compound; system; theory; remark; final-state energy on the reaction path, measured from the unreacted neutral site and isolated H₂ [eV]
normal Si-O bond in the near-interface region of SiO₂ on the polar faces of Al₀.₂₅Ga₀.₇₅N; 1.4 Å into the amorphous SiO2 from interface 2, the N face, (000-1), of Al0.25Ga0.75N against SiO2, total charge 0, reaction: Si-O + H2 → Si-H + H-O; HSE; "one path at one site in one model; the bonds that change differ from those named; the products have a lower arrangement; not checked against measurements"; 1.70